Simulation summary

Formula  Symmetry  Case  Method  Remark  Result
In7P5As2  I-4m2  Ga substituting for In (site 2 of 4), 1 in 14  vdW-DF2  -  calculated E_gap (HOMO-LUMO) 0.080 eV
stannite Cu₂CdSnTe₄  -  phosphorus-for-cadmium substitution (P_{Cd}), 1 in 4  HSE06  -  calculated E_gap (HOMO-LUMO) 0.000 eV
AgBi3O4Br2  Amm2  Pb substituting for Bi (site 2 of 3), 1 in 9  r2SCAN  -  calculated E_gap (HOMO-LUMO) 0.725 eV
HgIn₄As₄Se  R3m, No. 160  lead-for-indium substitution (Pb_{In}) (site 2 of 4), 25% Pb  LDA  -  calculated E_gap (HOMO-LUMO) 0.000 eV
Rb₂KNbO₄  I4̄2m, No. 121  barium-for-potassium substitution (Ba_{K}), 1 in 4  r2SCAN  -  calculated E_gap (HOMO-LUMO) 0.000 eV
In₂Ga₄P₅Sb  Cm, No. 8  neutral gallium vacancy defect (Vac_{Ga}) (site 2 of 4), 36-atom cell  HSE06  -  calculated E_gap (HOMO-LUMO) 0.000 eV
HZn₂BO₄  P2₁, No. 4  iron-for-zinc substitution (Fe_{Zn}) (site 2 of 2), 1 in 8  r2SCAN  -  calculated E_gap (HOMO-LUMO) 0.662 eV
CaScCuSe₃  Cmcm, No. 63  nickel-for-copper substitution (Ni_{Cu}), 1 in 6  optB88-vdW  -  calculated E_gap (HOMO-LUMO) 0.000 eV
B₅N₃As₂  Cm, No. 8  antimony-for-arsenic substitution (Sb_{As}) (site 1 of 2), 1 in 6  r2SCAN  -  calculated E_gap (HOMO-LUMO) 0.000 eV
ordered In₀.₇₅Ga₁.₂₅NAs  P3m1, No. 156  zinc-for-gallium substitution (Zn_{Ga}) (site 2 of 5), 6.67% Zn  HSE06  -  calculated E_gap (HOMO-LUMO) 0.000 eV
ScCo  Pm-3m  Ir substituting for Co, 1 in 16  r²SCAN+rVV10  doubtful: the moment doesn't fit the electron count, so bands are partly filled on this k-mesh  calculated E_gap (HOMO-LUMO) 0.000 eV
TaAs  I41md  -  HSE06  -  calculated E_gap (HOMO-LUMO) 0.017 eV
Hf4SSe7  Pm  Ta substituting for Hf (site 3 of 4), 1 in 8  HSE06+D3(BJ)  -  calculated E_gap (HOMO-LUMO) 0.000 eV
Föppl-structure LiO  -  titanium-for-lithium substitution (Ti_{Li}) (site 2 of 2), 1 in 16  DD-RSH-CAM  -  calculated E_gap (HOMO-LUMO) 3.795 eV; total magnetic moment per cell 3 Bohr magnetons; highest spin moment of any atom 0.504 Bohr magnetons
VS2N3Cl2  P-1  P substituting for N (next to 1 S and 1 V), 16.7% P  LDA  -  calculated E_gap (HOMO-LUMO) 0.000 eV
Zn₂SiF₈  C2/m, No. 12  oxygen-for-fluorine substitution (O_{F}) (2-fold site), 1 in 24  DD-RSH-CAM  -  calculated E_gap (HOMO-LUMO) 8.894 eV; total magnetic moment per cell 1 Bohr magnetons; highest spin moment of any atom 0.790 Bohr magnetons
In₅AlN₅As  P3m1, No. 156  neutral indium self-interstitial (Inᵢ), 36-atom cell  r2SCAN  -  calculated E_gap (HOMO-LUMO) 0.000 eV
Be₄Cu₈Sn₄PS₁₅  Cm, No. 8  -  r2SCAN  -  calculated E_gap (HOMO-LUMO) 0.000 eV
ordered Hf₀.₇₅Zr₀.₂₅O₂  Amm2, No. 38  neutral oxygen vacancy defect (Vac_{O}) (site 5 of 6), 24-atom cell  evGW0@r²SCAN  -  calculated E_gap (HOMO-LUMO) 2.928 eV
ordered Ga₀.₇₅Al₀.₂₅P₀.₇₅Sb₀.₂₅  P3m1, No. 156  germanium-for-gallium substitution (Ge_{Ga}) (site 2 of 6), 1 in 18  AM05  -  calculated E_gap (HOMO-LUMO) 0.000 eV
LiMnO₂  Fddd, No. 70  cadmium-for-lithium substitution (Cd_{Li}), 1 in 8  TM  -  calculated E_gap (HOMO-LUMO) 0.148 eV
Mg2MnO3  C2/m  Li substituting for Mg, 1 in 8  r²SCANh  -  calculated E_gap (HOMO-LUMO) 1.467 eV; total magnetic moment per cell 1 Bohr magnetons; highest spin moment of any atom 4.362 Bohr magnetons
Bi₃InS₆  Cm, No. 8  silicon-for-bismuth substitution (Si_{Bi}) (site 3 of 3), 1 in 9  HSE06  -  calculated E_gap (HOMO-LUMO) 0.000 eV; highest spin moment of any atom 0.100 Bohr magnetons
SrCuAs  I4₁md, No. 109  silver-for-strontium substitution (Ag_{Sr}), 1 in 10  PBEsol  -  calculated E_gap (HOMO-LUMO) 0.000 eV
SbTe  P3̄m1, No. 164  gallium-for-antimony substitution (Ga_{Sb}) (site 2 of 3), 16.7% Ga  HSE06+D3(BJ)  -  calculated E_gap (HOMO-LUMO) 0.000 eV
SrAl₂Se₂Te₂  Cccm, No. 66  neutral strontium vacancy defect (Vac_{Sr}), 28-atom cell  B3PW91  -  calculated E_gap (HOMO-LUMO) 0.000 eV
tetradymite-type Sb2SeTe2  R-3m  As substituting for Se, 1 in 13  LDA  -  calculated E_gap (HOMO-LUMO) 0.000 eV
double perovskite Sr₂CoNbO₆  Fm3̄m, No. 225  arsenic-for-oxygen substitution (As_{O}), 1 in 24  HSE06  -  calculated E_gap (HOMO-LUMO) 0.742 eV; total magnetic moment per cell 13 Bohr magnetons; highest spin moment of any atom 3.196 Bohr magnetons
ordered Ge₀.₇₅Si₀.₂₅  Cmcm, No. 63  neutral interstitial copper atom (Cuᵢ), 32-atom cell  GAM  -  calculated E_gap (HOMO-LUMO) 0.000 eV
ScAsS  P4/nmm, No. 129  neutral sulfur vacancy defect (Vac_{S}), 48-atom cell  HSE06  doubtful: the moment doesn't fit the electron count, so bands are partly filled on this k-mesh  calculated E_gap (HOMO-LUMO) 0.000 eV; total magnetic moment per cell 0.999 Bohr magnetons; highest spin moment of any atom 0.073 Bohr magnetons
Si₃Ge₂Sn  Cm, No. 8  phosphorus-for-germanium substitution (P_{Ge}) (next to 1 Ge, 1 Si and 2 Sn), 1 in 12  PBEsol  -  calculated E_gap (HOMO-LUMO) 0.000 eV
InB₅N₄As₂  Cm, No. 8  neutral boron vacancy defect (Vac_{B}) (site 3 of 5), 36-atom cell  HSE06  -  calculated E_gap (HOMO-LUMO) 0.000 eV